DFT results

| Crystal | Symmetry | Case | Method | Remark | E_f [eV] |
|---|---|---|---|---|---|
| AlB4N5 | I-4 | neutral O interstitial, 30-atom cell, from the pure elements | DFT (PBEsol) | - | 3.2 |
| Ag2GaAl6 | C2/m | neutral Ga-on-Al antisite (next to 4 Ag, 7 Al and 1 Ga), 27-atom cell, from the pure elements | DFT (PBEsol) | - | 0.0 |
| Fe6P4Zr | P-6m2, #187 | neutral iron-site vacancy (12-fold site), 33-atom cell, chemical potentials of the pure elements | DFT (r2SCAN) | - | 0.8 |
| LaFeCoB2 | I-4m2 | neutral La vacancy, 25-atom cell, from the pure elements | AM05 | doubtful: it includes the strain energy of another functional's geometry | 4.1 |
| YScTe | P4/nmm | neutral Sc vacancy, 24-atom cell, from the pure elements | DFT (r2SCAN) | - | 0.1 |
| AuY2Zn5 | P2_1/m, #11 | neutral yttrium on the gold site, 32-atom cell, chemical potentials of the pure elements | DFT (PBEsol) | - | 2.6 |
| PbVAsO6 | P312 | neutral V interstitial, 27-atom cell, from the pure elements | DFT (PBEsol) | - | -1.8 |
| ordered In0.4Ga0.6Sb | I-4m2, #119 | neutral indium-site vacancy, 30-atom cell, chemical potentials of the pure elements | PET-MAD-S 1.6+D3(BJ) (machine-learned potential) | - | 2.4 |
| BC2LaY | I4mm, #107 | neutral lanthanum on the yttrium site, 25-atom cell, chemical potentials of the pure elements | hybrid DFT (HSE06) | doubtful: it includes the strain energy of another functional's geometry | 0.1 |
| Ca2Cu4P5Pd2 | I4/mmm, #139 | neutral calcium-site vacancy, 26-atom cell, chemical potentials of the pure elements | rev-vdW-DF2 | doubtful: it includes the strain energy of another functional's geometry | 3.0 |
| In2Ga6N7Sb | Pm | neutral In interstitial, 32-atom cell, from the pure elements | hybrid DFT (HSE06) | doubtful: it includes the strain energy of another functional's geometry | 0.4 |
| SnSi2Ge3 | Pmm2 | neutral Ge-on-Sn antisite (site 1 of 2), 24-atom cell, from the pure elements | PET-OMat-S (machine-learned potential) | - | -0.3 |